amorphous SiO2 with 4.1 OH per nm², tricarbonyl(trimethylenemethane)ruthenium adsorbed on a full inhibitor layer of methanesulfonic acid (bound by MeSO3H + OH* → CH3SO3* + H2O; 3.4 per nm²), less one molecule per cell,, 1.45 nm² cell
functional: r2SCAN+rVV10
remark: one patch of a glass that a learned potential made; the slab has a lower form
shortest distance from the molecule's O to the surface's Si: 3.26 Å
height of the precursor's Ru above the undisturbed layer's top heavy atom: 0.1 Å
net Bader charge of the adsorbed molecule: 0.00 e